DFT results

InGaAs2 covered by a-Sc0.8B0.2O1.5 was studied in dielectric-dependent PBE0 (remark: a learned potential made the glass; this method failed its lab check), where its calculated Eg,ins equals 6.429 eV.
Within dielectric-dependent PBE0, 4H-SiC covered by a-Sc0.8Hf0.2O1.6 (remark: a learned potential made the glass) is found to have a calculated Eg,ins of 5.974 eV.
Within dielectric-dependent PBE0, 1L-MoS2 covered by a-Ga0.7Nb0.3O1.8 (remark: a learned potential made the glass; this method failed its lab check) is found to have a calculated Eg,ins of 5.902 eV.
amorphous Tm0.6Al0.4O1.5 on GaN was studied in dielectric-dependent PBE0 (remark: a learned potential made the glass; 4f levels left out), where its calculated Eg,ins equals 6.273 eV.
4H-SiC covered by a-Zr0.7Si0.3O2 was studied in dielectric-dependent PBE0 (remark: a learned potential made the glass), where its calculated Eg,ins equals 6.224 eV.
Within dielectric-dependent PBE0, 1L-WSe2 covered by a-P2O5 (remark: a learned potential made the glass; this method failed its lab check) is found to have a calculated Eg,ins of 8.908 eV.
GaP covered by a-SiO0.8N0.8 was studied in dielectric-dependent PBE0 (remark: a learned potential made the glass; this method failed its lab check), where its calculated Eg,ins equals 6.428 eV.
GaAs covered by a-MgO was studied in dielectric-dependent PBE0 (remark: a learned potential made the glass; this method failed its lab check), where its calculated Eg,ins equals 5.660 eV.
4H-SiC covered by a-Ba0.8Ga0.2O0.94N0.1 was studied in dielectric-dependent PBE0 (remark: a learned potential made the glass), where its calculated Eg,ins equals 2.946 eV.
Within dielectric-dependent PBE0, amorphous Ti0.9Sn0.1O2 on GaN (remark: a learned potential made the glass) is found to have a calculated Eg,ins of 4.691 eV.
GaSb covered by a-TaYO4 was studied in dielectric-dependent PBE0 (remark: a learned potential made the glass; this method failed its lab check), where its calculated Eg,ins equals 5.931 eV.
4H-SiC covered by a-Er0.5Ga0.5O0.91N0.39 was studied in dielectric-dependent PBE0 (remark: a learned potential made the glass; 4f levels left out), where its calculated Eg,ins equals 3.720 eV.
GaAs covered by a-Si0.6Al0.4O0.72N0.72 was studied in dielectric-dependent PBE0 (remark: a learned potential made the glass; this method failed its lab check), where its calculated Eg,ins equals 5.836 eV.
1L-WSe2 covered by a-Al2Hf2O7 was studied in dielectric-dependent PBE0 (remark: a learned potential made the glass; this method failed its lab check), where its calculated Eg,ins equals 6.642 eV.
Within dielectric-dependent PBE0, Si covered by a-Ge0.8Ti0.2O2 (remark: a learned potential made the glass; this method failed its lab check) is found to have a calculated Eg,ins of 6.720 eV.
Within dielectric-dependent PBE0, 1L-MoTe2 covered by a-In0.8La0.2O1.5 (remark: a learned potential made the glass; this method failed its lab check) is found to have a calculated Eg,ins of 3.179 eV.
1L-MoS2 covered by a-ZrO2 was studied in dielectric-dependent PBE0 (remark: a learned potential made the glass; this method failed its lab check), where its calculated Eg,ins equals 5.448 eV.
4H-SiC covered by a-Mg0.6Sc0.4O1.2 was studied in dielectric-dependent PBE0 (remark: a learned potential made the glass), where its calculated Eg,ins equals 5.870 eV.
Within dielectric-dependent PBE0, GaN covered by a-Sr0.6Hf0.4O1.4 (remark: a learned potential made the glass) is found to have a calculated Eg,ins of 5.570 eV.
Within dielectric-dependent PBE0, amorphous B0.9Ti0.1O1.55 on GaP (remark: a learned potential made the glass; this method failed its lab check) is found to have a calculated Eg,ins of 8.672 eV.
Within dielectric-dependent PBE0, Si covered by a-Zr0.6Al0.4O1.8 (remark: a learned potential made the glass; this method failed its lab check) is found to have a calculated Eg,ins of 6.080 eV.
amorphous Y2O3 on GaSb was studied in dielectric-dependent PBE0 (remark: a learned potential made the glass; this method failed its lab check), where its calculated Eg,ins equals 5.463 eV.
amorphous Al0.6Pr0.4O1.5 on 4H-SiC was studied in dielectric-dependent PBE0 (remark: a learned potential made the glass; 4f levels left out), where its calculated Eg,ins equals 6.178 eV.
1L-WS2 covered by a-Ge0.7Si0.3O2 was studied in dielectric-dependent PBE0 (remark: a learned potential made the glass; this method failed its lab check), where its calculated Eg,ins equals 7.447 eV.
Within dielectric-dependent PBE0, amorphous Hf0.6Si0.4O2 on Si (remark: a learned potential made the glass; this method failed its lab check) is found to have a calculated Eg,ins of 7.372 eV.
3C-SiC covered by a-Ta2O5 was studied in dielectric-dependent PBE0 (remark: a learned potential made the glass; this method failed its lab check), where its calculated Eg,ins equals 5.679 eV.
Within dielectric-dependent PBE0, GaN covered by a-Si0.8Ca0.2O1.31N0.33 (remark: a learned potential made the glass) is found to have a calculated Eg,ins of 6.890 eV.
Within dielectric-dependent PBE0, 4H-SiC covered by a-Al0.5Ca0.5O0.76N0.33 (remark: a learned potential made the glass) is found to have a calculated Eg,ins of 4.347 eV.
Within dielectric-dependent PBE0, amorphous Ti0.6Nb0.4O2.2 on InGaAs2 (remark: a learned potential made the glass; this method failed its lab check) is found to have a calculated Eg,ins of 5.002 eV.
Within dielectric-dependent PBE0, GaN covered by a-Al0.9Y0.1O1.5 (remark: a learned potential made the glass) is found to have a calculated Eg,ins of 7.050 eV.
4H-SiC covered by a-Ti0.9Mg0.1O1.9 was studied in dielectric-dependent PBE0 (remark: a learned potential made the glass), where its calculated Eg,ins equals 4.649 eV.
Within dielectric-dependent PBE0, 4H-SiC covered by a-Ba0.8La0.2O1.1 (remark: a learned potential made the glass) is found to have a calculated Eg,ins of 4.204 eV.